Calculated properties

InAlCl4 (Pnma)
functional: r²SCAN
E_f: -1.57 eV per atom

ScTiN2 (I4_1/amd)
functional: r²SCAN
E_f: -2.04 eV per atom

NdNi2Ge2 (I4/mmm)
functional: r²SCAN
E_f: -0.71 eV per atom

AgCuZnSiS4 (P21/c)
functional: HSE
E_f: -0.64 eV per atom

FeGaB (Pmma)
functional: r²SCAN
E_f: -0.08 eV per atom

Ti3Sn7O20 (Cmmm)
functional: r²SCAN
E_f: -2.28 eV per atom

BaCuInS3 (Pmn2_1)
functional: r²SCAN+rVV10
E_f: -1.17 eV per atom

Li2Hf3N4 (Immm)
functional: r²SCAN
E_f: -1.55 eV per atom

RbLiO2 (P2_1/m)
functional: r²SCAN
E_f: -1.33 eV per atom

Ti2Fe4BeAl (P4/mmm)
functional: r²SCAN
E_f: -0.11 eV per atom

Na3Mg2Zr8Cd3N4 (P-6m2)
functional: r²SCAN
E_f: -0.82 eV per atom

ZnBe4O5 (Cmc2_1)
functional: r²SCAN
E_f: -2.67 eV per atom

Ge2O3 (R-3c)
functional: r²SCAN
E_f: -1.51 eV per atom

Co3Pd (P4/nmm)
functional: r²SCAN
E_f: 0.03 eV per atom

orthorhombic Pr2SiO4Te
functional: r²SCAN
E_f: -3.15 eV per atom

MgZn2Be3S6 (Pna2_1)
functional: r²SCAN
E_f: -1.19 eV per atom

ZnBe2S3 (Cmc21)
functional: r²SCAN
E_f: -1.13 eV per atom

Ca2BiI (P6_3/mmc)
functional: r²SCAN+rVV10
E_f: -1.35 eV per atom

Be4PoTe3 (Pmn21)
functional: r²SCAN+rVV10
E_f: -0.37 eV per atom

PdSe (P42/m)
functional: r²SCAN+rVV10
E_f: -0.38 eV per atom

pseudowollastonite-type BaGeO3 (C2/c)
functional: HSE
E_f: -2.38 eV per atom

Cs2MnReN4 (Cmc2_1)
functional: r²SCAN
E_f: -0.43 eV per atom

Ta5W17GeSb (I4/mmm)
functional: r²SCAN
E_f: -0.05 eV per atom

PbLu5Y6O18 (Pm)
functional: r²SCAN
E_f: -3.56 eV per atom